[r2SCAN linear response, mean field] Ni9O8F2 (C2/m), transition: Curie: mean-field Curie temperature from linear-response theory = 546 K
[r2SCAN linear response] full-Heusler SnMnNi2, transition: Curie: mean-field Curie temperature from linear-response theory = 540 K, linear-response Curie–Weiss temperature Θ_CW = 540 K, width of the magnon spectrum calculated by linear response = 92 meV; vs measured: Curie-Weiss temperature = 357 K (L2_1)
[PBE linear response, mean field] Co3Fe2Y (P6/mmm), transition: Curie: mean-field Curie temperature from linear-response theory = 1888 K
[r2SCAN linear response, mean field] FeMoCl6 (Cc), transition: Curie: mean-field Curie temperature from linear-response theory = 377 K
[PBE linear response, mean field] CoMn (Pm-3m), transition: Curie: mean-field Curie temperature from linear-response theory = 960 K
[PBE linear response, mean field] Co3MnN (Pm-3m), transition: Curie: mean-field Curie temperature from linear-response theory = 1257 K